Calculated properties

amorphous Ga-Zn oxide (Ga:Zn = 2:1), O atom (bonded to 2 Ga and 1 Zn; 3.41 Å from the defect) at an O vacancy (charge +2; the missing O was bonded to 2 Ga and 1 Zn; nearest metals Zn at 1.9 Å, Ga at 1.9 Å, Ga at 3.0 Å, Zn at 3.3 Å and Ga at 3.5 Å)
functional: r²SCAN
remark: not checked against measurements; a learned potential made the glass; without the cell's charged background, about 0.2 eV higher per unit of positive charge; with the core hole its sign may differ
initial-state O 1s binding energy relative to the average for oxygen in the defect-free film: 0.07 eV
O 1s binding energy shift without final-state effects, relative to the same atom in the absence of the defect: -0.03 eV

amorphous In-Zn oxide (In:Zn = 2:1), O atom (bonded to 1 In and 2 Zn; 3.97 Å from the defect) at interstitial H (charge +1; as a hydroxyl; nearest metals In at 2.6 Å, In at 2.6 Å, In at 2.7 Å, Zn at 2.8 Å and Zn at 2.9 Å)
functional: r²SCAN
remark: not checked against measurements; a learned potential made the glass; without the cell's charged background, about 0.2 eV higher per unit of positive charge; with the core hole its sign may differ
initial-state O 1s binding energy relative to the average for oxygen in the defect-free film: -0.07 eV
O 1s binding energy shift without final-state effects, relative to the same atom in the absence of the defect: 0.11 eV